{"compound": "gas-phase abstraction Rh(cod)Cp + H → Rh(cyclo[CH2CH2CHCHCH2CHCHCH])Cp + H2", "system": "cod: 1,5-cyclooctadiene", "method": "ωB97X-D3(BJ)", "entropy of activation at 298 K with respect to the free reactants (doublet channel, 1 bar standard state) [J/(mol K)]": -94.5, "change in zero-point energy on going from the free reactants to the doublet transition state [kJ mol⁻¹]": -6.6}
{"compound": "protonolysis reaction RhCl(CO)2(g) + H2O2(g) → Rh(OOH)(CO)2(g) + HCl(g)", "method": "ωB97X-D3(BJ)", "entropy of activation at 298 K with respect to the free reactants (singlet channel, 1 bar standard state) [J/(mol K)]": -170.4, "ZPE contribution to ΔH‡ relative to the separated reactants on the singlet surface [kJ mol⁻¹]": -3.8}
{"compound": "the gas-phase reaction MoH2Cp2 + Si(OH)(NH2)3 → MoH(OSi(NH2)3)Cp2 + H2", "system": "second reactant: a molecular model of a silanol on nitride; surface modeled: silicon nitride", "method": "ωB97X-D3(BJ)", "entropy of activation at 298 K with respect to the free reactants (singlet channel, 1 bar standard state) [J/(mol K)]": -177.9, "ZPE contribution to ΔH‡ relative to the separated reactants on the singlet surface [kJ mol⁻¹]": -9.2}
{"compound": "vapor-phase abstraction reaction of RhCl3 with hydrogen atoms producing RhCl2 and HCl", "method": "ωB97X-D3(BJ)", "remark": "a ground state's spin is unsure", "activation entropy at 298 K and 1 bar (from separated reactants, quartet path) [J/(mol K)]": -83.2, "zero-point contribution to the activation enthalpy (from separated reactants, quartet path) [kJ/mol]": 13.6}
{"compound": "gas-phase reaction HF + SiH3OSiOSiH3 → SiHF(OSiH3)2", "system": "second reactant: a molecular model of a twofold Si, which is a silylene; surface modeled: silica", "method": "ωB97X-D3(BJ)", "entropy of activation at 298 K with respect to the free reactants (singlet channel, 1 bar standard state) [J/(mol K)]": -130.5, "ZPE contribution to ΔH‡ relative to the separated reactants on the singlet surface [kJ mol⁻¹]": -3.6}
{"compound": "gas-phase ligand exchange Ru(C2H5)Cp(CO)2 + AlH3 → RuHCp(CO)2 + AlH2(C2H5)", "method": "ωB97X-D3(BJ)", "entropy of activation at 298 K with respect to the free reactants (singlet channel, 1 bar standard state) [J/(mol K)]": -157.7, "ZPE contribution to ΔH‡ relative to the separated reactants on the singlet surface [kJ mol⁻¹]": 5.3}
{"compound": "the gas-phase reaction SiCl(CH3)3 + HOSiH2OSiH2OH → Si(CH3)3(OSiH2OSiH2OH) + HCl", "system": "second reactant: a molecular model of a pair of neighbouring silanols; surface modeled: silica", "method": "ωB97X-D3(BJ)", "entropy of activation at 298 K with respect to the free reactants (singlet channel, 1 bar standard state) [J/(mol K)]": -201.9, "ZPE contribution to ΔH‡ relative to the separated reactants on the singlet surface [kJ mol⁻¹]": 8.0}
{"compound": "gas-phase oxidative addition WCp2 + CH3OH → WH(CH3O)Cp2", "method": "ωB97X-D3(BJ)", "entropy of activation at 298 K with respect to the free reactants (singlet channel, 1 bar standard state) [J/(mol K)]": -190.8, "ZPE contribution to ΔH‡ relative to the separated reactants on the singlet surface [kJ mol⁻¹]": -0.5}
{"compound": "the gas-phase reaction SiCl3(CH2CH2CH3) + SiF(OSiH3)3 → SiFCl2(CH2CH2CH3) + SiCl(OSiH3)3", "system": "second reactant: a molecular model of a fluoride; surface modeled: silica", "method": "ωB97X-D3(BJ)", "entropy of activation at 298 K with respect to the free reactants (singlet channel, 1 bar standard state) [J/(mol K)]": -216.2, "ZPE contribution to ΔH‡ relative to the separated reactants on the singlet surface [kJ mol⁻¹]": 4.2}
{"compound": "gas-phase silylation reaction TiCl4 + SiH2Cl2 → Ti(SiHCl2)Cl3 + HCl", "method": "ωB97X-D3(BJ)", "entropy of activation at 298 K with respect to the free reactants (singlet channel, 1 bar standard state) [J/(mol K)]": -151.5, "ZPE contribution to ΔH‡ relative to the separated reactants on the singlet surface [kJ mol⁻¹]": -5.1}
{"compound": "gas-phase abstraction Ru(cymene)(chd) + H → Ru(cyclo[C(CH(CH2)(CH3))CHCHC(CH3)CHCH])(chd) + H2", "system": "chd: 1,3-cyclohexadiene, cymene: p-cymene", "method": "ωB97X-D3(BJ)", "entropy of activation at 298 K with respect to the free reactants (doublet channel, 1 bar standard state) [J/(mol K)]": -95.1, "change in zero-point energy on going from the free reactants to the doublet transition state [kJ mol⁻¹]": -6.3}
{"compound": "gas-phase abstraction Co(tmeda)Cl2 + CH3 → Co(CH3N(CH3)CH2CHN(CH3)CH3)Cl2 + CH4", "system": "tmeda: tetramethylethylenediamine", "method": "ωB97X-D3(BJ)", "remark": "spin-contaminated", "entropy of activation along the spin-triplet route from free reactants at 298 K (1 bar standard state) [J/(mol K)]": -137.2, "zero-point energy contribution to the activation enthalpy relative to the separated reactants on the triplet pathway [kJ mol⁻¹]": -3.6}
{"compound": "gas-phase addition of NH3 to WO2Cl2 to form WO(NH2)(OH)Cl2", "method": "ωB97X-D3(BJ)", "entropy of activation at 298 K with respect to the free reactants (singlet channel, 1 bar standard state) [J/(mol K)]": -149.9, "ZPE contribution to ΔH‡ relative to the separated reactants on the singlet surface [kJ mol⁻¹]": -1.9}
{"compound": "protonolysis reaction AlF3(g) + HCl(g) → AlClF2(g) + HF(g)", "method": "ωB97X-D3(BJ)", "entropy of activation at 298 K with respect to the free reactants (singlet channel, 1 bar standard state) [J/(mol K)]": -134.1, "ZPE contribution to ΔH‡ relative to the separated reactants on the singlet surface [kJ mol⁻¹]": 1.3}
{"compound": "gas-phase protolysis MoH2Cp2 + HCOOH → MoH2(HCOO)Cp + CpH", "method": "ωB97X-D3(BJ)", "entropy of activation along the spin-triplet route from free reactants at 298 K (1 bar standard state) [J/(mol K)]": -133.4, "zero-point energy contribution to the activation enthalpy relative to the separated reactants on the triplet pathway [kJ mol⁻¹]": -19.6}
{"compound": "gas-phase reaction Si(CH3)3(OCH3) + Si(NH2)(OSiH3)3 → Si(CH3)3(NHSi(OSiH3)3) + CH3OH", "system": "second reactant: a molecular model of an amino group on oxide; surface modeled: silicon oxynitride", "method": "ωB97X-D3(BJ)", "entropy of activation at 298 K with respect to the free reactants (singlet channel, 1 bar standard state) [J/(mol K)]": -252.4, "ZPE contribution to ΔH‡ relative to the separated reactants on the singlet surface [kJ mol⁻¹]": 16.6}
{"compound": "gas-phase silylation Ti(N(CH3)2)3Cp + Si2H6 → Ti(N(CH3)2)2(SiH3)Cp + SiH3N(CH3)2", "method": "ωB97X-D3(BJ)", "entropy of activation at 298 K with respect to the free reactants (singlet channel, 1 bar standard state) [J/(mol K)]": -243.8, "ZPE contribution to ΔH‡ relative to the separated reactants on the singlet surface [kJ mol⁻¹]": 22.5}
{"compound": "the gas-phase ligand exchange NbF5 + SiH2Cl2 → NbClF4 + SiH2ClF", "method": "ωB97X-D3(BJ)", "entropy of activation at 298 K with respect to the free reactants (singlet channel, 1 bar standard state) [J/(mol K)]": -166.4, "ZPE contribution to ΔH‡ relative to the separated reactants on the singlet surface [kJ mol⁻¹]": 3.6}
{"compound": "gas-phase protolysis Ru(EtCp)2 + N2H4 → Ru(NH2NH)(EtCp) + EtCpH", "system": "EtCpH: 1-ethylcyclopentadiene", "method": "ωB97X-D3(BJ)", "entropy of activation at 298 K with respect to the free reactants (singlet channel, 1 bar standard state) [J/(mol K)]": -175.8, "ZPE contribution to ΔH‡ relative to the separated reactants on the singlet surface [kJ mol⁻¹]": -10.4}
{"compound": "the gas-phase silylation WF6 + Si2Cl6 → W(SiCl3)F5 + SiCl3F", "method": "ωB97X-D3(BJ)", "entropy of activation at 298 K with respect to the free reactants (singlet channel, 1 bar standard state) [J/(mol K)]": -181.5, "ZPE contribution to ΔH‡ relative to the separated reactants on the singlet surface [kJ mol⁻¹]": 3.3}
{"compound": "the gas-phase protolysis Rh(C2H4)2Cp + N2H4 → Rh(NH2NH)(C2H4)2 + CpH", "method": "ωB97X-D3(BJ)", "entropy of activation at 298 K with respect to the free reactants (singlet channel, 1 bar standard state) [J/(mol K)]": -182.3, "ZPE contribution to ΔH‡ relative to the separated reactants on the singlet surface [kJ mol⁻¹]": -8.4}
{"compound": "the gas-phase ligand exchange SiCl(CH3)3 + SiH3N(CH3)2 → Si(CH3)3(N(CH3)2) + SiH3Cl", "method": "ωB97X-D3(BJ)", "entropy of activation at 298 K with respect to the free reactants (singlet channel, 1 bar standard state) [J/(mol K)]": -212.0, "ZPE contribution to ΔH‡ relative to the separated reactants on the singlet surface [kJ mol⁻¹]": 13.2}
{"compound": "the gas-phase abstraction Ru(cymene)(tmm) + CH3 → Ru(cyclo[C(C(CH3)2)CHCHC(CH3)CHCH])(tmm) + CH4", "system": "cymene: p-cymene, tmm: trimethylenemethane", "method": "ωB97X-D3(BJ)", "entropy of activation at 298 K with respect to the free reactants (doublet channel, 1 bar standard state) [J/(mol K)]": -141.5, "change in zero-point energy on going from the free reactants to the doublet transition state [kJ mol⁻¹]": -3.4}
{"compound": "the gas-phase protolysis AlCl3 + HI → AlCl2I + HCl", "method": "ωB97X-D3(BJ)", "entropy of activation at 298 K with respect to the free reactants (singlet channel, 1 bar standard state) [J/(mol K)]": -136.9, "ZPE contribution to ΔH‡ relative to the separated reactants on the singlet surface [kJ mol⁻¹]": -2.1}
{"compound": "gas-phase reaction NH3 + Si(OH)(OSiH3)3 → H2O + Si(NH2)(OSiH3)3", "system": "second reactant: a molecular model of a lone silanol; surface modeled: silica", "method": "ωB97X-D3(BJ)", "entropy of activation at 298 K with respect to the free reactants (singlet channel, 1 bar standard state) [J/(mol K)]": -196.4, "ZPE contribution to ΔH‡ relative to the separated reactants on the singlet surface [kJ mol⁻¹]": 15.3}
{"compound": "bimolecular oxidative-addition reaction between CuCl(g) and SiH2Cl2(g) producing Cu(SiH2Cl)Cl2(g)", "method": "ωB97X-D3(BJ)", "entropy of activation along the spin-triplet route from free reactants at 298 K (1 bar standard state) [J/(mol K)]": -128.5, "zero-point energy contribution to the activation enthalpy relative to the separated reactants on the triplet pathway [kJ mol⁻¹]": -0.4}
{"compound": "gas-phase abstraction Ni(EtCp)2 + OH → Ni(cyclo[C(CHCH3)CHCHCHCH])(EtCp) + H2O", "method": "ωB97X-D3(BJ)", "entropy of activation at 298 K with respect to the free reactants (doublet channel, 1 bar standard state) [J/(mol K)]": -171.6, "change in zero-point energy on going from the free reactants to the doublet transition state [kJ mol⁻¹]": 2.3}
{"compound": "vapor-phase conversion of TiCl4 to Ti(CH3CH(CH3)O)Cl3 by protonolysis with CH3CH(CH3)OH (byproduct HCl)", "method": "ωB97X-D3(BJ)", "entropy of activation at 298 K with respect to the free reactants (singlet channel, 1 bar standard state) [J/(mol K)]": -165.8, "ZPE contribution to ΔH‡ relative to the separated reactants on the singlet surface [kJ mol⁻¹]": -10.8}
{"compound": "vapor-phase abstraction reaction of TiI4 with hydrogen atoms producing TiI3 and HI", "method": "ωB97X-D3(BJ)", "entropy of activation at 298 K with respect to the free reactants (doublet channel, 1 bar standard state) [J/(mol K)]": -79.6, "change in zero-point energy on going from the free reactants to the doublet transition state [kJ mol⁻¹]": 2.4}
{"compound": "the gas-phase reaction CH3CH2OH + cyclo[OSiH2OSiH2] → CH3CH2OSiH2OSiH2OH", "system": "second reactant: a molecular model of a siloxane ring of two Si; surface modeled: silica", "method": "ωB97X-D3(BJ)", "entropy of activation at 298 K with respect to the free reactants (singlet channel, 1 bar standard state) [J/(mol K)]": -164.8, "ZPE contribution to ΔH‡ relative to the separated reactants on the singlet surface [kJ mol⁻¹]": 1.5}
{"compound": "gas-phase abstraction Ir(EtCp)(chd) + H → Ir(cyclo[CH2CHCHCHCHCH])(EtCp) + H2", "system": "chd: 1,3-cyclohexadiene", "method": "ωB97X-D3(BJ)", "entropy of activation at 298 K with respect to the free reactants (doublet channel, 1 bar standard state) [J/(mol K)]": -98.6, "change in zero-point energy on going from the free reactants to the doublet transition state [kJ mol⁻¹]": -6.7}
{"compound": "gas-phase oxygen atom transfer reaction RhCl(CO)2 + N2O → RhOCl(CO)2 + N2", "method": "ωB97X-D3(BJ)", "entropy of activation at 298 K with respect to the free reactants (singlet channel, 1 bar standard state) [J/(mol K)]": -134.0, "ZPE contribution to ΔH‡ relative to the separated reactants on the singlet surface [kJ mol⁻¹]": -7.2}